Crystal; Case; Theory; Remark; Result
melt-quenched amorphous InGaZnO₄ (quench rate 3 K/ps); "In atom (neighbours O at 2.05, 2.10, 2.15, 2.17 and 2.37 Å; nearest metal Ga at 3.03 Å; 4.1 Å from the defect) at an O vacancy holding one H (charge 0; as H on metal; the missing O was bonded to 1 In, 1 Ga and 1 Zn; nearest metals Zn at 1.7 Å, In at 2.0 Å, Ga at 2.4 Å, Ga at 3.4 Å and Ga at 3.6 Å)"; r²SCAN; "not checked against measurements; a learned potential made the glass; this method's Ga and In couplings were 30 to 70% too small in two measured radicals; the isotropic part lacks core polarization; this form is never the stable one in HSE06"; "¹¹⁵In Fermi contact hyperfine coupling 52.3 MHz; ¹¹⁵In HFCC (smallest-magnitude principal component) 51.6 MHz; principal hyperfine parameter Aii of ¹¹⁵In (second largest in magnitude) 51.9 MHz; principal value of A(¹¹⁵In) with the largest magnitude 53.3 MHz"
OH-terminated m-HfO₂(-111) (terminal OH: 2.3 nm⁻², bridging OH: 2.3 nm⁻²); "C atom (in C12H27HfO3; bonded to 3 H and C; one of 9 alike) of the adsorbed product of the step O-H* + Hf(OtBu)4 → O-Hf(OtBu)3* + tBuOH, 0.76 nm⁻² coverage"; r2SCAN on r2SCAN+rVV10 geometries; the product may have lower forms; "net Bader charge of the carbon atom in the ground state 0.04 e; Bader charge of C with the core hole (hole charge included) -1.08 e; Bader electron gain ΔN of the adsorbate in response to core ionization (overestimates the transferred charge) 0.12; initial-state ΔBE(C 1s) range across like atoms (max − min) 0.34 eV"